Calculations on tetragonal Ag3InF6 (space group P4_2/mcm, tetragonal) with HSE06 yield a computed band gap E_g of 2.3 eV.

With r2SCAN+rVV10, we obtain for monoclinic Ag2HfI2Cl4 (space group P2/c, monoclinic) a shear modulus μ of 6 GPa and an E-modulus of 16 GPa.

With HSE06, as a correction to r2SCAN+rVV10, we obtain for the (001) facet of tetragonal V3F14 (space group I4/m, tetragonal) (remark: about 0.7 eV less on a face of like energy) a HSE06 ionization potential of 10.95 eV and a hybrid-functional (HSE06) electron affinity at the most stable facet of 7.37 eV.

Calculations on trigonal strontium zinc oxide (space group P3_121, trigonal) with DD-r2SCANH with spin-orbit coupling yield a difference between the lowest direct and fundamental band gaps (E_dir − E_g) in DD-r2SCANH of 0.00 eV.

Calculations on the (33-1) surface of Ag3PbZn2O6 (space group C2/m) with r²SCAN yield a specific surface energy of 0.9 J m-2.

Calculations on trigonal K4NiPtC4 (space group P-3m1, trigonal) with r2SCAN+rVV10 yield a magnetic moment per atom of 0.0 μB/atom.

Calculations on a dilute Cu solute in Hf4TaC4N (space group C2/m) with r²SCAN yield a solution energy of Cu of 2.72 eV, a dissolution energy of copper at saturation of 2.72 eV, a change in crystal volume on incorporating a single copper impurity of -0.1 Å³ and a heat of solution at saturation minus that from the element of 0.00 eV.

With G0W0@r2SCAN (with r2SCAN's spin-orbit coupling added), we obtain for CsAg2VSe2S2 (space group P2) a computed direct QP gap (G₀W₀+SOC) of 2.18 eV and a computed difference between the direct and fundamental band gaps (G0W0+SOC) of 0.25 eV.

With r²SCAN, we obtain for the (010) facet of orthorhombic CoNi2B (space group Pnma, orthorhombic) a specific surface energy of 2.6 J m-2.

Calculations on monoclinic MgSnS2 (space group P2_1/m, monoclinic) with HSE06+D3 yield a magnetic moment per atom of 0.0 μB/atom.

Calculations on orthorhombic Ta3NbPbB4 (space group Immm, orthorhombic) with r²SCAN yield a mean surface energy of the equilibrium morphology of 0.27 J m-2, a largest {hkl} Wulff area fraction of 93 %, an elongation of the equilibrium morphology of 1.04 and a degree of sphericity of the equilibrium crystal habit of 0.26.

Calculations on monoclinic Zr4CuP5 (space group P2/m, monoclinic) with r²SCAN yield a computed band gap E_g of 0.0 eV.

With r²SCAN, we obtain for K2NaSr2GaAs2Te2 (space group Ibam) a density ρ of 3.86 g/cm^3, a ΔE vs. competing phases of 83 meV atom⁻¹ and a cohesive energy per atom of 3.09 eV/atom.

With r2SCAN+rVV10, we obtain for orthorhombic Ba3Si (space group Cmcm, orthorhombic) a computed band gap E_g of 0.1 eV.

With r²SCAN, we obtain for V3Ni9Cu4 (space group P21/m) a magnetic moment per atom of 0.0 μB/atom.

With PBEsol, we obtain for tetragonal zirconium silicon selenide (space group P4/nmm, tetragonal) a compression modulus of 118 GPa. Experiment gives ZrSiSe (P4/nmm) a bulk modulus of 80 GPa (tetragonal P4/nmm, 298 K, Birch-Murnaghan fit, B0' = 16, high-pressure synchrotron XRD).

With HSE06, we obtain for tetragonal In4SbAsP2 (space group I-4, tetragonal) a computed minimum direct band gap of 0.75 eV and a computed electronic band gap E_g with SOC included of 0.64 eV.

With r²SCAN, we obtain for B33 nitinol a density ρ of 6.54 g/cm^3, a cohesive energy per atom of 5.07 eV/atom and a density of states at the Fermi level of 0.386 per eV per atom. In the lab, TiNi (high-temperature phase, Pm-3m) shows a density of 6.45 g/cm³ (Nitinol, near-equiatomic).

Calculations on monoclinic Rb2KNaCa4I12 (space group C2/m, monoclinic) with r2SCAN+rVV10 yield a cell volume per atom of 45 Å3/atom.

With r²SCAN, we obtain for orthorhombic Re3BC (space group Cmcm, orthorhombic) a computed band gap E_g of 0.0 eV.

With r²SCAN, we obtain for rhombohedral LiPrCo26Ni14Al4B12 (space group R3m, rhombohedral) a density of states at the Fermi level of 0.63 per eV per atom.

With r2SCAN+rVV10, we obtain for rhombohedral TlNb3O6 (space group R-3, rhombohedral) a magnetic moment per atom of 0.0 μB/atom.

With r2SCAN+rVV10, we obtain for triclinic Ag5AlTe4 (space group P1, triclinic) a ΔH_f of -0.1 eV/atom.

Calculations on tetragonal Pd4Pt4Sn (space group I4/mmm, tetragonal) with r²SCAN yield a density ρ of 15.73 g/cm^3, a cohesive energy per atom of 4.91 eV/atom and a density of states at the Fermi level of 1.159 per eV per atom.

With r2SCAN+U, we obtain for WMoO6 (space group P21/m) a computed minimum direct band gap of 2.81 eV.

Calculations on hexagonal KSc2Hf3B8O2 (space group P-6m2, hexagonal) with r²SCAN yield a density ρ of 7.51 g/cm^3, a ΔE vs. competing phases of 64 meV atom⁻¹, a cohesive energy per atom of 6.67 eV/atom and a density of states at the Fermi level of 0.23 per eV per atom.

With r2SCAN+rVV10, we obtain for trigonal B4As3S4 (space group P312, trigonal) a magnetic moment per atom of 0.0 μB/atom.

With HSE06, we obtain for Ru2O3 (space group R-3c) a cell volume per atom of 10 Å3/atom.

Calculations on cubic HfTiW4 (space group F-43m, cubic) with r²SCAN yield a shear modulus μ of 99 GPa and an E-modulus of 259 GPa.

With r²SCAN, we obtain for orthorhombic SrGeO2(OH)2 (space group Fdd2, orthorhombic) a density ρ of 4.06 g/cm^3, a ΔE vs. competing phases of -5 meV atom⁻¹ and a cohesive energy per atom of 4.67 eV/atom.

Calculations on the (221) facet of orthorhombic dinickel boride (space group Cmce, orthorhombic) (no spin) with r²SCAN yield a specific surface energy of 2.3 J m-2.

With HSE06, we obtain for trigonal HgAs2O6 (space group P-31m, trigonal) a computed minimum direct band gap of 3.44 eV and a computed electronic band gap E_g with SOC included of 2.54 eV.